First-principles data

CuAl2O4 [I-4, no. 82] / r²SCAN+U (remark: the magnetic order is undecided) / largest atomic moment 0.74 μB / magnetisation 0.14 T / lead of parallel spins over the best other order 0.0 meV per magnetic atom